Simulation summary

Compound, Symmetry, Functional, Formation energy [eV/atom]
AgBa4Ge, C2/c, GGA-PBEsol, -0.3
MgSc4Se8Zn, F-43m, PET-MAD-S 1.6 (machine-learned potential), -1.7